First-principles data

| formula | case | method | lowest optical phonon frequency at Γ (imaginary shown as negative) [1/cm] |
|---|---|---|---|
| orthorhombic PtSi | -1% uniaxial strain along [001] | MACE-MPA-0 (machine-learned potential) | 10.90 |